At the MACE-MPA-0 (machine-learned potential) level, a substitutional Nb impurity at the Hf site (NbHf) in AlCuRhHf (space group #216) (1 in 8) shows a ΔE_sub of 0.72 eV. According to r2SCAN+rVV10, Rh substituting for Ir in Mg4IrZn (space group I4/m) (1 in 10) has a ΔE_sub of -0.09 eV. According to DFT-r2SCAN, a substitutional Pt impurity at the Au site (PtAu) (site 3 of 4) in In2CuAu9 (space group #123) (1 in 18) (remark: doubtful) has a ΔE_sub of -0.45 eV. According to r2SCAN+D3(BJ), Ca substituting for Mg (site 2 of 3) in Mg5Zn3O8 (space group P2/m) (1 in 10) has a ΔE_sub of 0.30 eV. At the DFT (LDA) level, a substitutional In impurity at the Sn site (InSn) in SnZn2Se4 (space group #121) (1 in 5) (remark: doubtful: it includes the strain energy of another functional's geometry) shows a ΔE_sub of 0.22 eV. At the MACE-MPA-0 (machine-learned potential) level, a substitutional Ca impurity at the Cr site (CaCr) in A15 RhCr3 (1 in 24) (remark: doubtful: the cells may differ in a second way, such as a distortion that only some of them made, so their differences needn't come from the stated change) shows a ΔE_sub of 2.31 eV. At the MACE-MPA-0 (machine-learned potential) level, a substitutional Ni impurity at the Nb site (NiNb) in D022 niobium trialuminide (1 in 9) shows a ΔE_sub of 1.48 eV. At the DFT-HSE06 level, a substitutional Ga impurity at the Ge site (GaGe) (next to 3 In) in In2Ba3Ge4 (space group #12) (1 in 12) shows a ΔE_sub of 0.41 eV. According to DFT-HSE06, Te substituting for S (site 1 of 2) in Sc8P3S4O (space group R-3m) (1 in 8) (remark: doubtful: this method may have relaxed the cell to another structure than the given one) has a ΔE_sub of 1.39 eV. According to DFT-PBEsol, a substitutional Zr impurity at the Ta site (ZrTa) in W3Ta (space group #123) (1 in 8) has a ΔE_sub of 0.68 eV. At the DFT-PBEsol level, a substitutional Ti impurity at the Mo site (TiMo) in Chevrel-phase Mo3Te4 (1 in 12) shows a ΔE_sub of -0.66 eV. According to PET-OMat-S (machine-learned potential), a substitutional Cu impurity at the Mo site (CuMo) in A15 trimolybdenum silicide (space group #223) (1 in 24) has a ΔE_sub of 1.85 eV.